Calculated properties

r2SCAN meta-GGA predicts that YMg3Pd2 in Immm has a volume of 21 Å³ per atom.
r2SCAN+rVV10 gives C20H36NiS8 in P-1 an elastic constant (C44) of 3.4 GPa, an elastic constant (C55) of 4.5 GPa, an elastic constant (C66) of 15.3 GPa, an elastic constant (C14) of 1.4 GPa, an elastic constant (C15) of 0.5 GPa and an elastic constant (C16) of 9.8 GPa.
r2SCAN meta-GGA gives Sc2MnCo2 in Immm a net magnetic moment of 0.8 μB per atom.
r2SCAN shifted to the HSE06 gap predicts that AmReH9 in P6_3/mmc has a refractive index at 589 nm (across c) of 2.42 and a refractive index at 589 nm (along c) of 1.70.
r2SCAN+rVV10 shifted to the HSE06 gap predicts that KSr2USe5 in Immm has a refractive index at 589 nm (along a) of 2.90, a refractive index at 589 nm (along b) of 3.02 and a refractive index at 589 nm (along c) of 3.09.
r2SCAN meta-GGA gives Y3Pd4P4 in Immm an elastic constant (C11) of 188 GPa, an elastic constant (C12) of 150 GPa, an elastic constant (C13) of 89.0 GPa, an elastic constant (C22) of 128 GPa, an elastic constant (C23) of 64.0 GPa and an elastic constant (C33) of 239 GPa.
r2SCAN meta-GGA gives Cs2Sr2PuO6 in C2/m an effective density of valence states at 300 K of 9.3e+20 per cm³, a distance to the next valence band of its spin of 0.76 eV and a distance to the valence top of the other spin of 1.35 eV.
r2SCAN meta-GGA predicts that Mg2Rh3P in R-3m has a mean Bader basin volume (Mg) of 5.8 Å³, a mean Bader basin volume (Rh) of 21.0 Å³ and a mean Bader basin volume (P) of 14.9 Å³.
r2SCAN+U shifted to the HSE06 gap gives PbCdMnF6 in P-31c a refractive index at 589 nm (across c) of 1.64 and a refractive index at 589 nm (along c) of 1.62.
r2SCAN meta-GGA gives MnRhCu2 in P4/mmm a nearest neighbours (Cu–Cu) of 2.58 Å and a nearest neighbours (Mn–Rh) of 2.58 Å.
r2SCAN+U predicts that CaMg14VO16 in P4/mmm has a field gradient Vzz (Ca) of -3.97 ×10²¹ V/m², a field gradient's asymmetry (Ca) of 0.00, a quadrupole coupling size (Ca) of 3.91 MHz, a highest NQR line (Ca) of 0.838 MHz, a field gradient Vzz (V) of 0.147 ×10²¹ V/m² and a field gradient's asymmetry (V) of 0.04.
r2SCAN meta-GGA predicts that Sr2MgAu4Al3 in P-4m2 (remark: metallic, and in good metals electrons carry most of the heat) has an electronic thermal conductivity by Wiedemann Franz at 300 K of 22 W/(m K), a bulk over shear modulus of 3.62, a longitudinal sound speed of 3.55 km/s, a transverse sound speed of 1.60 km/s, a mean sound speed of 1.80 km/s, a Debye temperature of 192 K and a minimum lattice thermal conductivity of 0.48 W/(m K).